First-principles data

| formula | space group | system | theory | remark | result |
|---|---|---|---|---|---|
| anatase TiO2 | I4_1/amd | point defect Sc_Ti, charge 0, spin 1/2, about C2v symmetry, nucleus: O with 3 Ti at 1.92 to 2.00 Å, 2.69 Å from the atom with the most spin, mean of 4 alike | DD-PBE0 on HSE06 geometries | a lower, rearranged state exists | isotropic ¹⁷O hyperfine coupling a -8.80 MHz; axial ¹⁷O hyperfine coupling b (A∥ = a + 2b) -7.82 MHz; quadrupole coupling eQVzz/h of ¹⁷O -1.14 MHz; net spin on the atom (in its Voronoi cell) 0.045 electrons |
| monoclinic Ga2O3 | - | point defect As_Ga, on the Ga site with 4 O neighbours at a mean 1.84 Å, net spin 0 μB at charge +2 and 1 μB at charge +1 | DD-r2SCAN | one charge is never the lowest (negative U) | transition level above valence band (+2/+1) 4.37 eV; transition level below conduction band (+2/+1) 1.17 eV |
| near-interfacial V_O center in the SiO2 (amorphous)/β-Ga2O3(-201) stack | - | 0.4 Å into the amorphous SiO2 from interface 1, total charge 0, reaction: the O vacancy + H2 → 2 H on its cations | r2SCAN | one path at one site in one model; not checked against measurements | energy of the initial state relative to the neutral site alone and H2 in the gas 0.33 eV; energy of the transition state relative to the neutral site alone and H2 in the gas 0.76 eV; energy of the final state relative to the neutral site alone and H2 in the gas -2.21 eV |
| the reaction AlH(N(CH3)2)* → Al(N(CH3)2)* + H* on Al-terminated NiAl(100) | - | - | RPBE//rev-vdW-DF2 | - | activation barrier from the adsorbed reactant 0.32 eV |
| the reaction Si3H8* → SiH3SiH2* + SiH3* on Si-terminated PtSi(011) (axes b < a < c) precovered with 15.8 Si per nm² | - | 1.58 nm² cell | harmonic transition-state theory on optB88-vdW//rev-vdW-DF2 | the same calculation in rev-vdW-DF2 missed its lab check on clean surfaces' barriers; the search may have missed a lower arrangement of the layer | log10 of the forward rate constant in s⁻¹ (200 °C) 1.5; log10 of the forward rate constant in s⁻¹ (300 °C) 3.4; log10 of the forward rate constant in s⁻¹ (400 °C) 4.7; log10 of the reaction probability per collision from the gas (300 °C) -7.5 |
| (V_As + H) near the interface of cation-terminated In0.5Ga0.5As(001) with overlying Al2O3 | - | 4.9 Å into the In0.5Ga0.5As from interface 1, the upper cation-terminated (001) face of In0.5Ga0.5As against Al2O3 | HSE06 | one site in one model; not checked against measurements | binding energy (positive if bound) relative to a free H atom (charge +2 before and after) 3.17 eV |
| F_Se defect in freestanding single-layer 2H-WSe2 at +2% biaxial strain | - | - | r2SCAN+rVV10 | not checked against measurements | formation energy when neutral (from F2 gas and solid Se) -0.41 eV |
| slab of Si(110) whose top-layer atoms are each capped with one H | - | etch step Cl2(g) → Cl (on the site's neighbour Si) + Cl (on the site's own Si), with the surface's Si-Si parted (the first reaction of Cl2 near the Si-Si back bond of (*Si)(*SiH)2SiH), 1.25 nm² cell | r2SCAN+rVV10 | - | zero-point correction to the activation barrier (from the adsorbed state) 0.00 eV; zero-point correction to the transition-state energy (relative to the separated reactants) 0.01 eV; zero-point correction to the adsorption energy before reaction 0.01 eV; zero-point correction to the reaction energy (from the separated reactants to the product) 0.06 eV |
| antipolar orthorhombic (Pbca) ZrO2 with La on 6.25% of the cation sites and compensating vacancies on 1.56% of the O sites | - | clamped to the polar phase's (111) plane at 0% biaxial strain, in its own lowest orientation, one quasi-random Zr30La2O63 cell | r2SCAN+rVV10 | not checked against measurements | energy relative to the polar Pca21 film -6.6 meV per formula unit |
| gas-phase reaction between Ta(CH3)3Cl2 and atomic O yielding Ta(CH2)(CH3)2Cl2 and OH by abstraction | - | - | ωB97X-D3(BJ) | - | Hirshfeld charge on the Ta in the first product 0.65 e; O-H distance (new bond in the second product) 0.98 Å; O-H Mayer bond order (new bond in the second product) 0.99; Hirshfeld charge on the O in the second product -0.17 e |
| B2H6/In0.5Ga0.5As(110), clean surface | - | coverage 0.69 per nm², intact | r2SCAN+rVV10 | the alloy is an ordered stand-in | shortest nonbonded distance from adsorbate H to surface In 2.51 Å; largest change in B-H bond length on adsorption 0.013 Å |
| cubic BN (F-43m) with Si/(Si+N) = 6.25% (5.3×10²¹ cm⁻³) | - | periodic array of neutral dopants, at the undoped r2SCAN lattice, site symmetry -43m, no spin-orbit coupling | LAK on r2SCAN geometries | not checked against measurements | calculated band gap of the undoped host 5.528 eV |
| In3 cluster on Pt(111) | - | lowest heaped or upright form | r2SCAN+rVV10 | the program warned about an electronic state | shortest In-In distance within the cluster 3.02 Å; shortest distance to a surface Pt atom 2.62 Å; net Bader charge on the cluster 1.37 e; net Hirshfeld spin moment on the cluster 0.0 μB; adhesion energy against the free cluster frozen in this shape (positive if bound) 7.43 eV |
| gas-phase reaction Ti(C5Me5)H3 → Ti(C5Me5)H2 + H | - | - | a collision-limit estimate on ωB97M-V//PBE0-D3(BJ) | not checked against measurements; a structure keeps a stray imaginary mode | log10 of an upper bound on the high-pressure rate constant in s⁻¹ (200 °C) -8.6; log10 of an upper bound on the high-pressure rate constant in s⁻¹ (300 °C) -4.1; log10 of an upper bound on the high-pressure rate constant in s⁻¹ (400 °C) -0.9 |
| amorphous gallium zinc oxide with an atomic Ga:Zn ratio of 1:1 | - | O atom (bonded to 1 Ga and 2 Zn at 1.82 to 1.95 Å) (the lower in coupling of 2 such), defect-free, quenched sample 6 | HSE06 on r2SCAN geometries | such values missed their lab check; a learned potential made the glass | quadrupole coupling C_Q of ¹⁷O 5.62 MHz |
| S-substituted N dangling bond (three Ga back-bonds) near the SiO2/polar GaN interface | - | 1.1 Å into the GaN from interface 2, the N face, (000-1), of GaN against SiO2 | HISS | one site in one model; a metastable level in HSE06; the same calculation in HSE06 missed its lab check | transition level above valence band of GaN (+1/0) 0.77 eV |
| alpha-Al2O3 | R-3c | (Zn_Al–F_O) defect complex, charge -2, atom: Al with 1 F at 1.77 Å and 5 O at 1.89 to 2.05 Å, 1.8 Å from the defect | HSE06 ΔSCF on r2SCAN geometries | such values missed their lab check, which had only other elements | core-level Al 2p binding-energy shift (relative to the perfect crystal) -0.67 eV |
| a 4-atom In cluster on bare GaAs(110) | - | lowest heaped or upright form | r2SCAN+rVV10 | - | shortest In-In distance within the cluster 3.00 Å; shortest distance to a surface Ga atom 2.64 Å; net Bader charge on the cluster 0.84 e; net Hirshfeld spin moment on the cluster 0.0 μB; adhesion energy against the free cluster frozen in this shape (positive if bound) 3.78 eV |
| gas-phase ligand exchange between TaI5 and SiH(CH3)3 to form TaHI4 and SiI(CH3)3 | - | - | ωB97M-V//ωB97X-D3(BJ) | not checked against measurements | reaction enthalpy at 298 K -12.2 kJ/mol; Gibbs energy of reaction at 100 °C and 1 bar -17.7 kJ/mol; Gibbs energy of reaction at 200 °C and 1 bar -19.6 kJ/mol; Gibbs energy of reaction at 300 °C and 1 bar -21.6 kJ/mol; Gibbs energy of reaction at 400 °C and 1 bar -23.6 kJ/mol |
| an O vacancy with added 2 F near the interface of monoclinic HfO2(001) on amorphous SiO2 | - | 6.2 Å into the amorphous SiO2 from interface 1 | r2SCAN | one site in one model; not checked against measurements | binding energy (positive if bound) relative to 2 free F atoms (charge 0 before and after) 10.74 eV; binding energy (positive if bound) relative to 2 free F atoms (Fermi level at mid-gap of monoclinic HfO2) 10.74 eV; binding energy (positive if bound) relative to 2 free F atoms (Fermi level at the CBM of monoclinic HfO2) 10.74 eV |
| 4H-SiC | P63mc | Be on Si's site next to Cl on C's site, on the hexagonal site of C and the quasi-cubic site of Si, net spin 1 μB at charge 0 and 0 μB at charge -1 | DD-r2SCAN | depends on the cell's size | transition level above valence band (0/-1) 3.03 eV; transition level below conduction band (0/-1) 0.47 eV |
| AlGaSb2 | P-4m2 | point defect As_Al, an ordered alloy, with the pure elements as reservoirs | rev-vdW-DF2 with HSE06 band edges | not checked against measurements | formation energy with Fermi level in mid gap 1.62 eV; most stable charge with Fermi level in mid gap 0.00 e |
| ZrHfO4 | Pc | (Y_Zr–N_O) defect complex, polar orthorhombic phase, Hf and Zr in alternate (001) planes, charge +3, at a 3-fold site of O, C1 symmetry | r2SCAN | - | mean distance from N to 2 O neighbours (for the defect's N) 1.349 Å; net spin moment 1 μB |
| adsorbate-free Ag(111) surface | - | ordered monolayer of the phosphonic acid C6H7O3P (R-PO(OH)2 → RPO3* + H2, R = phenyl), 3.97 molecules per nm², 2 per cell | optB88-vdW on rev-vdW-DF2 geometries | this kind of calculation missed its lab check; such changes were mostly too negative; noisy by about 0.05 eV | change in work function on coating 0.30 eV |